Simulation summary

AlCuMnPt (110) (space group No. 216) (10.6 Å film) was studied in HSE06, where its net magnetization equals 1.10 Bohr magnetons per atom.